Simulation summary

At the DFT-PBE level, ordered Mg<sub>0.25</sub>Cd<sub>0.25</sub>Zn<sub>0.5</sub>O [#156] (+2.25% strain applied along the [11-20] axis) shows an electron band mass of 0.16 m_0.